When the reaction N-H* + Sn(tBu)(NMe2)3 → N-Sn(tBu)(NMe2)2* + HNMe2 (first ligand exchange) on β-Si3N4(0001) with 6.0 NH2 and 6.0 NH per nm² (1.50 nm² cell) is calculated with HSE06-D3(BJ)//r2SCAN+rVV10 with a ωB97M-V cluster correction (remark: r2SCAN+rVV10 missed its lab check on barriers; includes a rearrangement after desorption), the overall barrier (largest rise from any state to a later one, desorption included) is 1.36 eV.